formula & space group & system & method & result \\
\hline
Lu3ScS8 & P1 & on the lattice of YLu3S8 & r2SCAN meta-GGA & lowest optical-branch frequency at the BZ center (negative for an imaginary mode) 67.03 cm-1; relative permittivity ε$_r$ (electronic contribution, averaged over directions) 6.691; static refractive index n(0) averaged over directions 2.587 \\
MnTl$_{12}$ & Im-3, #204 & - & SevenNet-l3i5 (machine-learned potential) & lowest optical-branch frequency at the BZ center (negative for an imaginary mode) 14.07 cm-1 \\
Na$_3$Ag$_3$Sb$_2$ & R-3m, #166 & - & r2SCAN meta-GGA & atomic volume 25.9 Å³ per atom \\
Sc$_3$Cu$_3$SiGe$_2$ & P-62m, #189 & - & DFT-LDA & formation energy from the elements -0.75 eV atom⁻¹ \\